Computed values

orthorhombic Ca₅Sn₂P₆ [Pbam]
functional: r2SCAN
volume: 23.9 Å^3/atom

trigonal CsYZnBr₆ [P312]
functional: r²SCAN+rVV10
n-type DOS effective mass: 0.81 mₑ
conduction band effective density of states N_c at room temperature: 1.8e+19 cm⁻³
energy difference between the first and second conduction bands: 1.08 eV
hole effective mass: 4.5 mₑ
hole density-of-states effective mass: 9.7 mₑ
effective density of states in the valence band at room temperature: 7.5e+20 cm⁻³

tetragonal SrFeB [P4/nmm]
functional: r²SCAN+rVV10
volume-normalised absorption cross-section of a small spherical particle in water over 400–700 nm: 22 μm²/μm³
volume-normalised absorption cross-section of a small spherical particle in water over 700–1350 nm: 10 μm²/μm³

triclinic NaNp₂F₈ [P1̄]
functional: r²SCAN+U
density of states at the Fermi level: 0.71 per eV per atom

Hg3SeS2 [Cmc21]
functional: r²SCAN+rVV10
optical dielectric constant (real part, 633 nm): 8.4
ε″(633 nm): 3.2

orthorhombic Ba₂F₅ [Ibam]
functional: r2SCAN
Fermi-level DOS projected onto Ba 5d orbitals (per eV per Ba atom): 0.003
Fermi-level DOS projected onto F 2p orbitals (per eV per F atom): 0.18

orthorhombic CsBi₂Cl₈ [Cmmm]
functional: r²SCAN+rVV10
volume: 28.4 Å^3/atom

orthorhombic Ca₂Ni₃ [Cmce]
functional: r2SCAN
remark: metallic, and in good metals electrons carry most of the heat
ratio of bulk to shear moduli (K/G): 2.24
speed of sound (longitudinal): 5.02 km s⁻¹
transverse speed of sound: 2.65 km s⁻¹
mean sound velocity v_m: 2.97 km s⁻¹
Debye temperature: 339 K
κ_ph,min: 0.84 W/m·K

cubic V₆CoSn [Pm3̄]
functional: r2SCAN
Co quadrupolar coupling magnitude: 12.5 MHz
position of the highest-frequency peak in the cobalt NQR spectrum: 2.65 MHz
EFG tensor eigenvalue V_zz for Sn: -0.61 ×10²¹ V/m²
EFG asymmetry (Sn): 0.85

orthorhombic AuZn₆Ga₂ [Immm]
functional: r2SCAN
volume: 17.5 Å^3/atom

monoclinic CsTl(NO₃)₂ [C2/c]
functional: r2SCAN
hull distance: 19 meV/atom
cohesive energy per atom: 3.75 eV/atom
ρ_calc: 3.87 g/cm^3
SOC-corrected formation energy: -0.795 eV/atom

hexagonal Ba₃OsN₃ [P6₃/m]
functional: r2SCAN
m_n* parallel to the (001) plane: 4.3 mₑ
effective electron mass in the c direction: 0.67 mₑ